First-principles data

Within r²SCAN+rVV10, the reaction O-[C4H11Si]* + MoO2Cl2 → O-MoOCl2(O[C4H11Si])* at a full inhibitor layer of butylsilane (bound by SiH3(nBu) + H* → SiC4H11* + H2; 2.7 per nm²), less one molecule per cell, on a-Al2O3 slab with 7.2 surface OH per nm² (1.11 nm² of surface per supercell) (remark: an unconfirmed saddle; one patch of a glass that a learned potential made; the slab has a lower form) is found to have a shorter reacting Si-O distance at the transition state of 1.84 angstrom, a transition-state Si-O distance of the reacting pairs, longer of the two of 1.92 angstrom and a reacting Mo···O separation at the transition state of 2.04 angstrom.